Computed values

LAK on r2SCAN geometries predicts that an O atom (bonded to 2 In and 1 Ga; 3.27 Å from the defect) at interstitial H (charge +1; as a hydroxyl; nearest metals Zn at 2.4 Å, Zn at 2.6 Å, In at 2.7 Å, Ga at 3.0 Å and In at 3.0 Å) in amorphous InGaZnO4 (cooled at 270 K/ps) (remark: such values missed their lab check; a learned potential made the glass; includes a lasting rearrangement of the glass) has a ¹⁷O quadrupolar coupling constant C_Q of 4.19 MHz.